Computed values

Formula & System & Theory & Maximum backward pull on the departing fragment [eV/Å] & Rise of the departing fragment at the maximum attractive force [Å] \\
\hline
HCl-modified H-Si(110) (originally one H on each top Si, 2.4 HCl/nm² added) & recoil ejection of SiHCl2 from the surface, kick along the outward normal to the group SiHCl2 as a whole, which has 1 Si-Si bond to the surface and whose Si lies 1.19 Å below the highest atom, 1.25 nm² cell at 0 K, one trajectory after a recoil of 6.352 eV, the departing fragment being the kicked atoms with any ligands that hung on them, less any that have broken away & r2SCAN molecular dynamics & 2.16 & 0.97 \\
initially clean W(110) with 3.5 O atoms added per nm² & recoil ejection of WO from the surface, kick along the outward normal to the group WO as a whole with ligands that it shared with its neighbours, which has 10 W-W and 2 O-W bonds to the surface and whose W lies 1.15 Å below the highest atom, 0.85 nm² cell at 0 K, one trajectory after a recoil of 11.77 eV, the departing fragment being the kicked atoms with any ligands that hung on them, less any that have broken away & r2SCAN molecular dynamics & 5.25 & 1.56 \\
initially clean Al(111) with 14.5 H atoms added per nm² & recoil ejection of AlH from the surface, kick along the outward normal to the group AlH as a whole, which has 3 Al-H bonds to the surface and whose Al lies 1.58 Å below the highest atom, 0.83 nm² cell at 0 K, one trajectory after a recoil of 4.146 eV, the departing fragment being the kicked atoms with any ligands that hung on them, less any that have broken away & r2SCAN molecular dynamics & 2.89 & 1.10 \\